Simulation summary

* InF₃(011̄2), top In atom (originally bonded to 6 F) carrying 1 DME (DME = 1,2-dimethoxyethane), 1.17 nm² cell: r2SCAN+rVV10 atoms-in-molecules (AIM) Bader charge of In 2.23 e, total Bader charge on the ligands 0.14 e, distance the In atom is displaced outwards 0.15 Å, smallest bond length linking the indium atom to the surface 2.08 Å, residual coordination number of the In atom to the surface 6